Simulation summary

crystal  symmetry  method  NLO coefficient d_powder [pm/V]  d_max for E(2ω) ∥ E(ω) [pm/V]  Miller coefficient [pm/V]
Zn3BeO4  I-42m, no. 121  DFT-r2SCAN  4.30  5.88  0.178
Mg2Si5N8  Cc, no. 9  DFT-r2SCAN  0.76  1.53  0.031